Simulation summary

MnFe3PdPt5 (Pmm2) | DFT-PBEsol (remark: not the ground state) | bulk modulus: 215 GPa
tetragonal MnCo4Pd4 (I4/mmm), in the unit cell of MnCo4Ni4 | MACE-MPA-0 (machine-learned potential) | bulk modulus: 433 GPa